3C-silicon carbide in F-43m, No. 216, arsenic atom occupying a silicon lattice site (AsSi), q = +1, defect density 1×10²⁰ cm⁻³, without phonon-carrier scattering
functional: r²SCAN + T-matrix and Boltzmann transport
remark: this method missed its lab check on dopants that give free carriers; the defect's scattering is probably a little low; may not be converged in the phonon mesh
κ_lat at room temperature with the defect modeled as a pure force-constant perturbation: 489 W/mK